AlNiCoNb (F-43m), +2% [111] uniaxial strain | optB88-vdW | calculated energy gap: 0.0 eV
RbCsAsBr5 (Imm2) | PBEsol | compression modulus: 11 GPa
ordered LiSe0.75S0.25 (P3m1) | PBEsol | volume per atom: 18 Å^3/atom
In7AlAs8 (R3m) | PBE0-1/3 | calculated min. direct gap: 1.615 eV
In3Sc4N7 (Immm) | PET-OMat-S+D3(BJ) (machine-learned potential) | isotropic shear modulus μ (Hill approximation): 115.8 GPa | Young's modulus (Voigt–Reuss–Hill average): 287.4 GPa | ν_H: 0.241 | polycrystalline P-wave velocity: 7.381 km/s | v_t (polycrystal): 4.313 km/s | Debye temperature (elastic): 624.5 K
Ag3CaB (P-6m2) | vdW-DF-C09 | volume per atom: 18 Å^3/atom
Y2TiIn2 (Immm) | SevenNet-l3i5 (machine-learned potential) | wavenumber of the lowest-lying optical phonon at the Brillouin zone centre (negative if imaginary): 46.18 1/cm
Al2InP2As (Imm2) | PBEsol | compression modulus: 75 GPa